Simulation summary

Within PBE0@PBE, a S-for-Se substitution (site 2 of 5) in ordered MoSe1.25Te0.75 in P3m1 (1 of 15 replaced) is found to have a theoretical widest gap near the Fermi level of 1.434 eV and a theoretical gap between filled and empty levels of 1.434 eV.